According to HISS, Fe on Si's site in 4H-SiC (P63mc) (on the hexagonal site of Si, net spin 3 μB at charge +1 and 4 μB at charge 0) (remark: the spin is unsure) has a mass-weighted displacement ΔQ between the charge states (+1/0) of 0.75 amu^½ Å and a largest displacement of an atom between the charge states (+1/0) of 0.06 Å.

At the HISS level, vanadium substituting for zinc in wurtzite ZnO (P63mc) (net spin 1 μB at charge +2 and 2 μB at charge +1) shows a mass-weighted displacement ΔQ between the charge states (+2/+1) of 1.73 amu^½ Å and a largest displacement of an atom between the charge states (+2/+1) of 0.12 Å.

According to HISS, the bismuth–carbon complex (Bi(Si)–C(i)) in diamond cubic Si (net spin 0 μB at charge +1 and 1 μB at charge 0, in a metastable form at charge 0) has a mass-weighted displacement ΔQ between the charge states (+1/0) of 1.62 amu^½ Å and a largest displacement of an atom between the charge states (+1/0) of 0.25 Å.

At the DD-r2SCAN level, the phosphorus–oxygen complex (P(Si)–O(i)) in beta-Si3N4 (P63/m) (net spin 1 μB at charge -2 and 0 μB at charge -3, in a metastable form at charge -3) (remark: one charge is never the lowest (negative U)) shows a mass-weighted displacement ΔQ between the charge states (-2/-3) of 8.24 amu^½ Å and a largest displacement of an atom between the charge states (-2/-3) of 1.09 Å.

According to DD-r2SCAN, the calcium–hydrogen complex (Ca(Hf)–H(i)) in monoclinic HfO2 (P21/c) (net spin 1 μB at charge +2 and 0 μB at charge +1) (remark: the same atoms are lower as another defect) has a mass-weighted displacement ΔQ between the charge states (+2/+1) of 3.46 amu^½ Å and a largest displacement of an atom between the charge states (+2/+1) of 0.15 Å.

At the r2SCAN level, the lanthanum–vacancy complex (LaAl–VO) in α-Al2O3 (R-3c) (net spin 0 μB at charge +2 and 1 μB at charge +1, in a metastable form at charge +2) shows a mass-weighted displacement ΔQ between the charge states (+2/+1) of 2.33 amu^½ Å and a largest displacement of an atom between the charge states (+2/+1) of 0.19 Å.

At the HISS level, carbon substituting for oxygen (CO) in HfZrO4 (hafnium zirconium oxide) (Pc) (on the O site with 2 Hf + 2 Zr neighbours at a mean 2.19 Å, net spin 1 μB at charge +3 and 0 μB at charge +2) (remark: it has rearranged away from the named sites) shows a mass-weighted displacement ΔQ between the charge states (+3/+2) of 2.88 amu^½ Å and a largest displacement of an atom between the charge states (+3/+2) of 0.16 Å.

According to HSE06, C on Al's site in wurtzite AlN (P63mc) (net spin 1 μB at charge +2 and 0 μB at charge +1) has a mass-weighted displacement ΔQ between the charge states (+2/+1) of 3.80 amu^½ Å and a largest displacement of an atom between the charge states (+2/+1) of 0.64 Å.